According to HSE06, the point defect P_{i} in hexagonal MoSi2 has a nearest-neighbour P–Si distance, charge state -1 of 2.10 Å.